Calculated properties

[RPBE//rev-vdW-DF2] elementary step CHCHCHCHC* + * → CHCHCHC* + CH* on Si-terminated TiSi2(111) in the C54 phase (remark: not checked against measurements; the surface itself rearranges): ΔE_rxn (species adsorbed separately) = 0.64 eV
[RPBE//r2SCAN+rVV10] Ir(111) with a terrace F density of 1.0 per nm², etch step *IrF4 + *F → IrF5(g) (the Ir is an adatom, and takes F from the terrace), simulation cell with a 1.02 nm² cross-section parallel to the surface (remark: not checked against measurements; other bonds change too; the open-shell product is less sure): ΔE_rxn including desorption of the products = 2.04 eV, E_des(product) = 1.52 eV, ΔE_des of the volatile product from its most stable adsorbed configuration located = 1.91 eV
[rev-vdW-DF2//r2SCAN+rVV10] a-SiO2 with an OH site density of 4.1 sites/nm², reaction HexSH → C6H13S* + H* (by S-H scission, opening one of the surface's Si-O bonds; HexSH = hexanethiol), cell footprint 1.45 nm² (remark: not checked against measurements; one patch of a glass that a learned potential made; the slab has a lower form): reaction energy before product desorption, relative to the separated reactants = -0.17 eV
[RPBE//rev-vdW-DF2] splitting of Si(CH3)3(OH)* into co-products Si(CH3)2(OH)* and CH3* on the (0001) face of ruthenium (remark: not checked against measurements): ΔE_rxn (species adsorbed separately) = -0.21 eV
[rev-vdW-DF2] CH3C(CH3)NCHC* → CH3C(CH2)NCHC* + H* on the Si-terminated NiSi2(111) surface (remark: not checked against measurements): ΔE_rxn (species adsorbed separately) = 0.01 eV
[RPBE//rev-vdW-DF2] the reaction Ti(N(CH3)2)* → Ti* + N(CH3)2* on Si-terminated TiSi(210) (axes b < c < a) (remark: this method puts whole depositions too far uphill): ΔE_rxn (species adsorbed separately) = 0.94 eV
[rev-vdW-DF2] the reaction CN* → C* + N* on Mo/N-terminated β-Mo2N(001) (remark: not checked against measurements): ΔE_rxn (species adsorbed separately) = -0.98 eV
[rev-vdW-DF2//r2SCAN+rVV10] clean Si(001) 2×1, reaction GaCl3(g) → GaCl2* + Cl* (dissociative adsorption; the two halves go to the two atoms of one dimer) at whichever two nearby dimer atoms give the lowest path (bare Si and bare Si), cell cross-section 2.36 nm² parallel to the surface (remark: not checked against measurements): reaction energy ΔE, separated reactants → product = -2.81 eV
[RPBE//rev-vdW-DF2] decomposition of Mo(CO)2* to Mo(CO)* + CO* on the Si-terminated (10-11) facet of hexagonal-phase MoSi2 (remark: this method puts whole depositions too far uphill; the surface itself rearranges): ΔE_rxn (species adsorbed separately) = 0.31 eV
[RPBE//rev-vdW-DF2] surface reaction of acac ligands with adsorbed H2O to adsorbed Hacac and OH on Rh(111), Hacac: acetylacetone (enol), acac: acetylacetonate (remark: not checked against measurements): ΔE_rxn (species adsorbed separately) = 0.30 eV
[r2SCAN+rVV10//rev-vdW-DF2] SiH4* + Br* → SiH3* + HBr* on Si-terminated TaSi2(10-12) (remark: not checked against measurements): ΔE_rxn (species adsorbed separately) = 1.25 eV
[optB88-vdW//rev-vdW-DF2] reaction of adsorbed cyclo[C(CHCH)CHCHCHCHCH] with adsorbed O to adsorbed cyclo[C(CHCH)CCHCHCHCH] and OH on Mo(321) (remark: not checked against measurements): ΔE_rxn (species adsorbed separately) = 0.69 eV
[HSE06-D3(BJ)//r2SCAN+rVV10] Ge(111):H (1 H per top Ge), etch step (*Ge)GeF3 + HF(g) → *GeH + GeF4(g) (HF breaking the last Ge-Ge back bond; once the site has reacted with 2 HF), computational cell spanning 1.25 nm² in the surface plane (remark: not checked against measurements; may include the relief of strain in an etched pit; other bonds change too): adsorbed product complex energy with respect to the isolated reactants = 1.07 eV
[rev-vdW-DF2] the reaction Ti(CH3C(CH3)O)* → Ti* + CH3C(CH3)O* on N/Ti-terminated TiN(100) (remark: this method puts whole depositions too far uphill): ΔE_rxn (species adsorbed separately) = 1.55 eV
[ωB97M-V//r2SCAN+rVV10] hydroxylated monoclinic HfO2(-111) with 2.3 terminal OH, 2.3 bridging OH and 2.3 H2O per nm², etch step *Hf + *OH + HBr(g) → *Hf-Br + H2O(g) (HBr turning OH into H2O), simulation cell with a 1.31 nm² cross-section parallel to the surface (remark: not checked against measurements): ΔE (separated reactants → separated products) = -0.57 eV, final-state energy before desorption, relative to the separated reactants = -1.69 eV, E_des(product) = 1.12 eV
[RPBE//rev-vdW-DF2] the reaction Ti(N(CH3)2)2Cl* + AlH(CH3)2Cl* → TiH(N(CH3)2)2Cl* + Al(CH3)2Cl* on Al-terminated γ-TiAl(110) (remark: this method puts whole depositions too far uphill; a bond is so stretched that an adsorbate may be little more than its pieces): ΔE_rxn (species adsorbed separately) = -0.41 eV
[optB88-vdW//rev-vdW-DF2] reaction Al(N(CH3)2)(Cp)* → Al(N(CH3)2)* + (Cp)* on Al-terminated RuAl(100) (remark: this method puts whole depositions too far uphill): ΔE_rxn (species adsorbed separately) = 0.11 eV
[RPBE//rev-vdW-DF2] SiH2CH2CHCH2(ads) → SiHCH2CHCH2(ads) + H(ads) on Si-terminated PtSi(011) (axes b < a < c) (remark: not checked against measurements): ΔE_rxn (species adsorbed separately) = -0.52 eV
[r2SCAN+rVV10//rev-vdW-DF2] the reaction CH3C(O)CHC(O)CH2O* → CH3C(O)CHC(O)CHO* + H* on Cu(111) (remark: not checked against measurements): ΔE_rxn (species adsorbed separately) = 0.28 eV
[r2SCAN+rVV10] H-terminated Si(001)-(2×1) with a subsurface Ga neighbour (one atom, just below the reaction site), reaction H* + H* → H2(g) (recombinative desorption) at neighbouring atoms of two dimers in one row (Si-H and Si-H), cell cross-section 2.36 nm² parallel to the surface (remark: not checked against measurements): energy change of reaction, final state = separated products = 1.52 eV, ΔE_rxn (adsorbed products, before desorption) = 1.46 eV, energy required to desorb the gaseous product = 0.05 eV
[r2SCAN+rVV10] Nb(110) with a terrace Cl density of 3.3 per nm², etch step *NbCl2 + *Cl → NbCl3(g) (the Nb is an adatom, and takes Cl from the terrace), simulation cell with a 1.23 nm² cross-section parallel to the surface (remark: not checked against measurements; the open-shell product is less sure): ΔE_rxn including desorption of the products = 5.67 eV, E_des(product) = 5.13 eV, ΔE_des of the volatile product from its most stable adsorbed configuration located = 5.35 eV
[HSE06-D3(BJ)//r2SCAN+rVV10 with a ωB97M-V cluster correction] H-covered Si(110) surface, apart from the reacting sites, reaction Br* + H* → HBr(g) (recombinative desorption) at two bonded surface atoms (Si-Br and Ge-H), cell cross-section 1.25 nm² parallel to the surface (remark: not checked against measurements): energy change of reaction, final state = separated products = 2.82 eV, ΔE_rxn (adsorbed products, before desorption) = 2.44 eV, energy required to desorb the gaseous product = 0.39 eV
[r2SCAN+rVV10] BSG (Si30B8O72, B:Si = 4:15), reaction Si-O + H2O → Si-OH + H-O of one molecule with one Si-O bond, on average for 3 bonds taken as representative (remark: this method missed its lab check on reaction energies; the glass is a bond-switching model): energy of the product minus that of the free molecule plus the empty glass = 0.30 eV
[optB88-vdW//rev-vdW-DF2] SiHCH3(ads) → SiCH3(ads) + H(ads) on Si-terminated IrSi(011) (axes b < a < c) (remark: not checked against measurements): ΔE_rxn (species adsorbed separately) = 0.10 eV